When Hf2ScZn3 [#123] is calculated with r²SCAN, the magnitude of CQ(Hf) is 249 MHz and the highest-frequency Hf NQR line is 53.4 MHz.
We ran r2SCAN+rVV10 on Ba6OS2Se3 [#12] and found that its magnitude of CQ(S) is 1.07 MHz and its highest-frequency S NQR line is 0.554 MHz.
When Al2MgPd8 [#71] is calculated with r²SCAN, the magnitude of CQ(Al) is 2.19 MHz and the highest-frequency Al NQR line is 0.598 MHz.
We ran r2SCAN+rVV10 on Br6Rb2SnSr [#14] and found that its magnitude of CQ(Sr) is 6.81 MHz, its highest-frequency Sr NQR line is 1.13 MHz, its electric field gradient Vzz at Sn is 1.27 ×10²¹ V/m² and its asymmetry parameter of the electric field gradient at Sn is 0.39.
When Br6InNaSn2 [#1] is calculated with r2SCAN+rVV10, the magnitude of CQ(In) is 41.8 MHz and the highest-frequency In NQR line is 6.71 MHz.
We ran r2SCAN+U on Ba2I8PuRb [#10] and found that its magnitude of CQ(Ba) is 17.3 MHz and its highest-frequency Ba NQR line is 9.78 MHz.
When Mg3Ni2Sc2 [#65] is calculated with r²SCAN, the magnitude of CQ(Ni) is 24.9 MHz and the highest-frequency Ni NQR line is 13.9 MHz.
When chalcopyrite In0.5Ga0.5P is calculated with r²SCAN, the magnitude of CQ(Ga) is 2.68 MHz, the highest-frequency Ga NQR line is 1.34 MHz, the electric field gradient Vzz at P is -0.37 ×10²¹ V/m² and the asymmetry parameter of the electric field gradient at P is 0.05.
We ran r²SCAN on EuInPt2Si [#129] and found that its magnitude of CQ(In) is 127 MHz, its highest-frequency In NQR line is 21.2 MHz, its electric field gradient Vzz at Si is -1.72 ×10²¹ V/m² and its asymmetry parameter of the electric field gradient at Si is 0.01.
We ran r2SCAN+rVV10 on BaHg2K2Se4 [#12] and found that its magnitude of CQ(Ba) is 50.9 MHz and its highest-frequency Ba NQR line is 25.7 MHz.
We ran r²SCAN on HfNiScSi2 [#12] and found that its magnitude of CQ(Hf) is 976 MHz, its highest-frequency Hf NQR line is 203 MHz, its electric field gradient Vzz at Ni is 2.27 ×10²¹ V/m², its asymmetry parameter of the electric field gradient at Ni is 0.90, its magnitude of CQ(Ni) is 8.90 MHz and its highest-frequency Ni NQR line is 5.01 MHz.
When olivine-type GeNaO4Sm is calculated with r²SCAN, the magnitude of CQ(Ge) is 29.4 MHz and the highest-frequency Ge NQR line is 4.51 MHz.
When O6OsRbRu [#74] is calculated with r²SCAN, the magnitude of CQ(Ru) is 51.1 MHz and the highest-frequency Ru NQR line is 15.2 MHz.
We ran r²SCAN on LaCu2Ga [R-3m] and found that its magnitude of CQ(Cu) is 35.0 MHz, its highest-frequency Cu NQR line is 17.5 MHz, its electric field gradient Vzz at Ga is 4.25 ×10²¹ V/m², its asymmetry parameter of the electric field gradient at Ga is 0.00, its magnitude of CQ(Ga) is 17.6 MHz and its highest-frequency Ga NQR line is 8.79 MHz.
We ran r²SCAN on Cu2Se2Sr [#139] and found that its magnitude of CQ(Cu) is 1.17 MHz, its highest-frequency Cu NQR line is 0.584 MHz, its electric field gradient Vzz at Se is 3.55 ×10²¹ V/m² and its asymmetry parameter of the electric field gradient at Se is 0.00.
We ran r²SCAN on InNbTa2 [#123] and found that its magnitude of CQ(Nb) is 33.3 MHz, its highest-frequency Nb NQR line is 5.55 MHz, its electric field gradient Vzz at In is 3.74 ×10²¹ V/m², its asymmetry parameter of the electric field gradient at In is 0.00, its magnitude of CQ(In) is 69.8 MHz and its highest-frequency In NQR line is 11.6 MHz.
When Ge2La8Ru [#12] is calculated with r²SCAN, the magnitude of CQ(Ge) is 16.7 MHz and the highest-frequency Ge NQR line is 2.71 MHz.
When C12H8N2O4Zn [#43] is calculated with r2SCAN+rVV10, the magnitude of CQ(Zn) is 13.5 MHz and the highest-frequency Zn NQR line is 3.68 MHz.
When BeKLuSe3 [#63] is calculated with r2SCAN+rVV10, the magnitude of CQ(Lu) is 778 MHz, the highest-frequency Lu NQR line is 166 MHz, the electric field gradient Vzz at Be is -0.34 ×10²¹ V/m², the asymmetry parameter of the electric field gradient at Be is 0.57, the magnitude of CQ(Be) is 0.433 MHz and the highest-frequency Be NQR line is 0.228 MHz.
When AgHfS2SeTl [#11] is calculated with r²SCAN, the magnitude of CQ(Hf) is 729 MHz, the highest-frequency Hf NQR line is 148 MHz, the electric field gradient Vzz at Se is 15.3 ×10²¹ V/m² and the asymmetry parameter of the electric field gradient at Se is 0.28.
When Ni9Zn2Zr [#166] is calculated with r²SCAN, the magnitude of CQ(Zn) is 0.561 MHz and the highest-frequency Zn NQR line is 0.168 MHz.
We ran r²SCAN on Cr2MgPd8 [#12] and found that its magnitude of CQ(Cr) is 4.71 MHz and its highest-frequency Cr NQR line is 2.49 MHz.
We ran r²SCAN on AlLa2Pd4Sn [#164] and found that its magnitude of CQ(Al) is 13.0 MHz, its highest-frequency Al NQR line is 3.89 MHz, its electric field gradient Vzz at Sn is 7.28 ×10²¹ V/m² and its asymmetry parameter of the electric field gradient at Sn is 0.00.
We ran r2SCAN+rVV10 on CsInUTe3 [P21/m] and found that its magnitude of CQ(In) is 84.9 MHz and its highest-frequency In NQR line is 12.9 MHz.
When Ca2Ni4InSi3 [P-4m2] is calculated with r²SCAN, the magnitude of CQ(In) is 121 MHz and the highest-frequency In NQR line is 20.1 MHz.
We ran r2SCAN+rVV10 on Br6NaO2U2 [#71] and found that its magnitude of CQ(O) is 1.13 MHz and its highest-frequency O NQR line is 0.340 MHz.
When CaCl6KSc [#163] is calculated with r2SCAN+rVV10, the magnitude of CQ(Ca) is 0.807 MHz, the highest-frequency Ca NQR line is 0.173 MHz, the electric field gradient Vzz at Sc is -0.158 ×10²¹ V/m², the asymmetry parameter of the electric field gradient at Sc is 0.00, the magnitude of CQ(Sc) is 0.839 MHz and the highest-frequency Sc NQR line is 0.180 MHz.
When F12ORb2Zr3 [#166] is calculated with r²SCAN, the magnitude of CQ(O) is 0.035 MHz and the highest-frequency O NQR line is 0.011 MHz.
We ran r²SCAN on In2MgSc9 [#123] and found that its magnitude of CQ(In) is 15.4 MHz and its highest-frequency In NQR line is 2.57 MHz.
When AlCa [#63] is calculated with r²SCAN, the magnitude of CQ(Al) is 9.27 MHz and the highest-frequency Al NQR line is 2.78 MHz.
We ran r²SCAN on CuHfTi [#123] and found that its magnitude of CQ(Ti) is 0.698 MHz and its highest-frequency Ti NQR line is 0.150 MHz.
When AlHfTi4 [#65] is calculated with r²SCAN, the magnitude of CQ(Al) is 4.36 MHz and the highest-frequency Al NQR line is 1.31 MHz.